Simulation summary

| compound | system | functional | remark | result |
|---|---|---|---|---|
| a-GaZnO (Ga:Zn = 5:1) | Ga atom (bonded to 4 O; 3.30 Å from the defect) at interstitial H (charge -1; as H on metal; nearest metals Ga at 1.6 Å, Ga at 2.3 Å, Ga at 2.8 Å, Ga at 2.9 Å and Zn at 3.0 Å) | LAK on r²SCAN geometries | such values missed their lab check; a learned potential made the glass; usually not the lowest form at this charge | ⁷¹Ga QCC (C_Q) -14.2 MHz |
| amorphous In-Ga-Zn oxide (In:Ga:Zn = 1:4:1) | Ga atom (with a share of the trapped electrons; neighbours O at 1.86, 1.92 and 1.99 Å; nearest metal Ga at 2.47 Å; 1.73 Å from the defect) at an O vacancy (charge 0; the missing O was bonded to 3 Ga; nearest metals Ga at 1.5 Å, Ga at 1.7 Å, Ga at 2.5 Å, Ga at 3.3 Å and Ga at 3.5 Å) | HSE06 on r²SCAN geometries | such values missed their lab check; a learned potential made the glass; the sign means little, as η is near 1 | ⁷¹Ga QCC (C_Q) -28.0 MHz; asymmetry parameter η of the electric field gradient tensor 0.88 |
| a-GaZnO (Ga:Zn = 1:1) | Ga atom (bonded to 4 O; 3.05 Å from the defect) at interstitial H (charge +1; as a hydroxyl; nearest metals Zn at 2.3 Å, Zn at 2.3 Å, Ga at 2.4 Å, Zn at 2.5 Å and Ga at 3.0 Å) | HSE06 on r²SCAN geometries | such values missed their lab check; a learned potential made the glass | ⁷¹Ga QCC (C_Q) -9.9 MHz |
| amorphous Ga2O3 | Ga atom (bonded to 4 O; to 5 O without the defect; 2.22 Å from the defect) at an O vacancy holding one H (charge +1; as H on metal; the missing O was bonded to 3 Ga; nearest metals Ga at 1.9 Å, Ga at 2.2 Å, Ga at 2.2 Å, Ga at 3.2 Å and Ga at 3.4 Å) | r2SCAN | such values missed their lab check; a learned potential made the glass | ⁷¹Ga QCC (C_Q) 52.2 MHz; asymmetry parameter η of the electric field gradient tensor 0.11 |